We ran r²SCAN on LiMgCuAl (I-4m2, #119) and found that its formation energy per atom is -0.18 eV per atom. When Ti4SnO10 (P-1) is calculated with r²SCAN, the magnetization M is 0.00 Bohr magnetons per atom.